We ran DFT-LDA on a (11-20) slab of potassium scandium sulfide KScS2 [R-3m] (9.5 Å film) and found that its ionization potential is 4.55 eV.

We ran r2SCAN+D3(BJ) on As1 Cl1 Se1 [P3m1] and found that its hole eff. mass (directional harmonic avg.) is 0.843 mₑ.